GeO₈Si₃ (space group C2/m) / DFT-r2SCAN / cell volume per atom 8 Å^3/atom
TaTe₄W, sheet, -0.75% biaxial strain in its plane / RPBE / electron work function 4.7 eV